First-principles data

At the DFT-r2SCAN level, a neutral vacancy on the P sublattice in chalcopyrite zinc silicon phosphide (under phosphorus-rich conditions) shows a defect formation energy (no ionic relaxation) of 3.73 eV and a change in net magnetic moment of 1 μ_B.
According to r2SCAN+rVV10 with HSE06 band edges, a native P interstitial in In2AsP [P-4m2, #115] has a (1+/0) thermodynamic transition level above the valence band edge of 0.66 eV and a (1+/0) thermodynamic transition level below the conduction band edge of 0.22 eV.
According to DFT-r2SCAN, the GaZn2O2N(010) surface [Cmc21, #36] (GaZn2O2N-terminated, with GaZn2O2N beneath, from the bulk band edges) has an ionization potential (IP) of 6.12 eV.
At the DFT-r2SCAN level, F incorporated on the Te sublattice in cubic cadmium telluride shows a metastable (0/1-) thermodynamic transition level above the valence band edge of 0.67 eV.
According to DFT-r2SCAN, the PtY2S(021) surface [Cmcm, #63] (YS-terminated, with Pt beneath) has a work function Φ of 3.47 eV.
At the r2SCAN with HSE06 band edges level, In vacancy in InGeO3 [P-31m] (in the growth that favours it most) (remark: further charges may be stable) shows a defect formation energy at the valence band maximum (q = 0) of 7.41 eV, a defect formation energy at the valence band maximum (q = -1) of 8.55 eV, a defect formation energy at the valence band maximum (q = -2) of 10.48 eV and a defect formation energy at the valence band maximum (q = -3) of 11.49 eV.
At the r2SCAN with HSE06 band edges level, N incorporated on the O sublattice in X1-lanthanum oxyorthosilicate (Wyckoff 4e, x = 0.29, y = 0.07, z = 0.37) shows a zero-phonon line energy E_ZPL for capture of an electron by the defect with charge 0 of 4.20 eV, a relaxation energy for electron capture in charge state 0 of 1.22 eV, a mean phonon energy E_ph for capture of an electron by the 0 charge state of 57 meV, a lower-bound estimate of the Huang–Rhys parameter S for electron trapping in charge state 0 of 21.4, a classical barrier for electron capture by multiphonon emission at a center of charge 0 of 1.81 eV and a vertical emission energy for radiative electron capture by the 0 state of 2.97 eV.
At the r2SCAN+U on a learned potential's paths level, Y migration by the vacancy mechanism in Y5Mo2O12 [C2] (charge: 3, path: the easiest) shows a diffusion barrier of 2.99 eV.